Simulation summary

[HSE06-D3(BJ)//r2SCAN+rVV10] NH2/NH-terminated amorphous Si3N4 (4.3 NH2/nm², 4.3 NH/nm²), reaction N-H* + HfCp(OMe)3 → N-Hf(C5H5)(OMe)2* + MeOH (HfCp(OMe)3 = (cyclopentadienyl)trimethoxohafnium) at a full inhibitor layer of acetylacetone (enol) (bound by Hacac + NH2* → C5H7O2* + NH3; 3.4 per nm²), less one molecule per cell,, slab cell with a surface area of 1.16 nm² (remark: not checked against measurements; its edge-sharing tetrahedra may be unusually reactive; one patch of a glass that a learned potential made; the slab has a lower form): transition-state energy (relative to the separated reactants) = 1.11 eV, activation barrier (from the adsorbed state) = 1.81 eV, shift of the transition-state energy by the inhibitor (inhibited less uninhibited surface, each at its best site) = 1.74 eV, reaction energy (from the separated reactants to the adsorbed products) = 0.68 eV, reaction energy (from the separated reactants to the separated products) = 0.81 eV
[ωB97X-D3(BJ)] gaseous GaF3(py)⁻, doublet, anion of: trifluoro(pyridine)gallium: Ga-F distance (center to ligand) = 1.795 Å, Ga-N distance = 1.908 Å, smallest F-Ga-F angle = 108 degrees, largest F-Ga-F angle = 112 degrees, smallest F-Ga-N angle = 108 degrees, largest F-Ga-N angle = 112 degrees
[DFT (r2SCAN)] α-quartz SiO2 in P3221, interstitial Na, net spin 1 μB at charge 0 and 0 μB at charge -1, in a metastable form at charge -1 (remark: one charge is never the lowest (negative U); one vibration describes it poorly; such barriers missed their lab check, and real ones can be far lower): classical capture barrier from the configuration-coordinate curves (electron capture at charge 0) = 0.32 eV, classical capture barrier from the configuration-coordinate curves (hole capture at charge -1) = 2.16 eV
[rev-vdW-DF2] BH3 adsorbed on bare Ir(111), coverage 0.98 per nm², intact (remark: at best metastable, as a reacted form is lower in r2SCAN+rVV10): shortest bond from adsorbate B to surface Ir = 2.14 Å
[scalar-relativistic r2SCAN] an isolated pair of neutral Kr and Mo atoms, lowest electronic state found: highest occupied orbital energy (3.5 Å apart) = -4.61 eV
[r2SCAN+rVV10] wurtzite GaN with Ca on 16.7% of the cation sites and Hf on 16.7% of the cation sites, (0001) film at +2% biaxial strain, one quasi-random Ga32Ca8Hf8N48 cell, single domain (remark: this method missed its lab check): piezoelectric constant d33,f of a clamped film (along its normal) = 9.99 pm/V
[DFT (r2SCAN)] amorphous gallium zinc oxide with an atomic Ga:Zn ratio of 1:5, O atom (bonded to 3 Zn at 1.85 to 1.95 Å), non-defective cell, melt-quench realization 1 (remark: such values missed their lab check; a learned potential made the glass): quadrupole coupling C_Q of ¹⁷O = 4.70 MHz, field-gradient asymmetry η = 0.15
[scalar-relativistic MP2] isolated system of one neutral bromine atom and one neutral strontium atom, head-on impact, CM-frame energies, lowest electronic state obtained (remark: not checked against measurements): distance of closest approach (at 1000 eV) = 0.625 Å, distance of closest approach (at 3000 eV) = 0.4423 Å